Calculated properties

At the rev-vdW-DF2 level, Ti(CH3)2Cp2 adsorbed on Si-terminated C54-TiSi2(111) precovered with 13.2 H per nm² (cell cross-section 1.82 nm^2) (remark: the surface itself rearranges; the layer rearranges into a lower form than its reference; the layer has a lower arrangement that the search missed; the search may have missed a lower arrangement of the layer; may include a further rebuilding of the surface) shows a longest Ti-C bond length within the adsorbate of 2.45 Å and a longest C-C bond length within the adsorbate of 1.43 Å.